[DFT-PBEsol] KNi2Se2 [I4/mmm]: crystal density = 5.44 g/cm³, electronic density of states at the Fermi level N(EF) = 1.03 per eV per atom
[DFT-PBE] KGdS2 [R-3m]: net magnetic moment μ = 0.00 Bohr magnetons per atom
[r²SCAN+D4] ScAlTe2Cl2 [P3m1]: crystal density = 3.65 g/cm³, decomposition energy (negative if stable) = 89 meV/atom
[DFT (r2SCAN)] Ta4CoRu2Os [I4/mmm]: highest magnetic moment on any atom = 1.77 μ_B, μ_0M_s = 0.28 T, magnitude of the spin polarisation P at the Fermi energy = 28 %, energy advantage of parallel spin alignment over the best alternative arrangement = 3 meV per magnetic atom
[DFT (r2SCAN)] MnCoRhSi [F-43m]: highest magnetic moment on any atom = 3.46 μ_B, μ_0M_s = 1.20 T, magnitude of the spin polarisation P at the Fermi energy = 96 %, energy advantage of parallel spin alignment over the best alternative arrangement = 203 meV per magnetic atom
[r²SCAN+rVV10] MgAl2Te2Cl2 [P3m1]: calculated lowest direct bandgap = 2.86 eV
[DFT (r2SCAN)] plutonium monosulfide [R-3m]: net magnetic moment μ = 0.00 Bohr magnetons per atom
[DFT (r2SCAN)] Y2Cu6Zn11 [R-3m]: net magnetic moment μ = 0.00 Bohr magnetons per atom